DFT results

According to the Boltzmann equation for a metal (on r2SCAN's electron-phonon coupling, with PBEsol's spin-orbit correction), La2BiTe3 (space group P-4m2) (spin-orbit: if heavy) has a phonon-limited electrical resistivity at 300 K (r2SCAN, including any spin-orbit correction) of 34.82 μΩ·cm, a phonon contribution to the resistivity at T = 300 K along the best-conducting axis of 23.47 μΩ·cm, a resistivity anisotropy ρ_max/ρ_min of 45.86, a r2SCAN electron mean free path at 300 K, including any spin-orbit correction of 9.6 nm, a r2SCAN Drude scattering time τ of electrons at 300 K, including any SOC correction of 8.4 fs and a r2SCAN square-wire resistivity ρ (w = 8 nm, T = 300 K, any SOC correction included) of 50.4 μΩ·cm.

At the r2SCAN+rVV10 level, HgPtTe2Cl2 (space group P3_121, trigonal) shows a net spin moment of 0.00 μB/atom.

At the r2SCAN+rVV10 level, thallium fluoride (TlF) (space group P4/nmm, tetragonal) shows a formation energy per atom of -1.90 eV per atom. When TlF (Pbcm) is measured, the formation enthalpy is -325 kJ/mol (298 K).

At the r2SCAN level, the (102) surface of AgGaGe2P4 (space group I-42m) shows a surface energy γ of 0.69 J/m^2.